{"compound": "(11-20)-oriented Zr2TiVN4 surface", "space_group": "R3m", "system": "6.2 Å thick", "method": "HSE06 hybrid DFT", "calculated band-gap energy [eV]": 0.00}